formula; symmetry; case; theory; γ_surf [J/m2]
AlAuS2(10-10) surface; R-3m; 10.2 Å film; PET-OMat-S+D3(BJ) (machine-learned potential); 1.23
Ge2LaPd(001) surface; Cmcm; 4.4 Å film; r2SCAN; 1.07